CsPH (P1, no. 1) was studied in DD-r2SCANH, where its calculated largest energy gap near the Fermi level equals 3.878 eV and its calculated energy separation between the highest filled and lowest empty states equals 3.878 eV.
Within HSE06, the S<sub>O</sub> defect (3-fold site) in fergusonite LuTaO<sub>4</sub> (C2/c, no. 15) (1 in every 16 substituted) is found to have a calculated largest energy gap near the Fermi level of 4.419 eV and a calculated energy separation between the highest filled and lowest empty states of 4.419 eV.
Within HSE06+SOC, the neutral Se<sub>i</sub> defect in NaCrSe<sub>2</sub> (P-3m1, no. 164) (calculated in a cell of 36 atoms) is found to have a calculated largest energy gap near the Fermi level of 1.300 eV, a calculated energy separation between the highest filled and lowest empty states of 1.300 eV, a total magnetization of the cell of 27 μB, a largest on-site spin moment of 3.198 μB and a maximum absolute local orbital moment of 0.013 μB.
Within DD-RSH-CAM, the Sr<sub>Ba</sub> defect (6-fold site) in Ba<sub>3</sub>MoO<sub>6</sub> (P2<sub>1</sub>/c, no. 14) (1 in every 12 substituted) is found to have a calculated largest energy gap near the Fermi level of 4.652 eV and a calculated energy separation between the highest filled and lowest empty states of 4.652 eV.